Simulation summary

| Compound | Symmetry | Case | Method | Result |
|---|---|---|---|---|
| monoclinic ZnN6 | C2, #5 | substitutional bismuth on the zinc site (BiZn), 1/6 substitution | HSE06 | theoretical HOMO-LUMO gap 1.832 eV; net μ_spin per cell 1 μB; maximum local spin moment 0.231 μB |
| YZr5In6 | Immm | (001) surface, 13.4 Å film | r2SCAN | electronic density of states near the Fermi level (within about 0.2 eV) 0.808 states/eV per atom |
| monoclinic La4Pd4ZnSn3 | Pm, #6 | - | HSE06 | electronic density of states near the Fermi level (within about 0.4 eV) 0.443 states/eV per atom; mixing enthalpy with respect to Pnma LaPdZn and Pnma LaPdSn 4.983 meV atom⁻¹ |
| cubic CaPtSi | P213, #198 | - | r2SCAN+D3(BJ)+SOC | theoretical band gap 0.00 eV |